Simulation summary

We ran DFT-r2SCAN on LiIrAl2 (Fm-3m) and found that its electron-phonon resistivity at 300 K is 9.9 uOhm cm.
We ran DFT-r2SCAN on BaPdGa3 (Cmcm) and found that its electron-phonon resistivity at 300 K is 28.1 uOhm cm.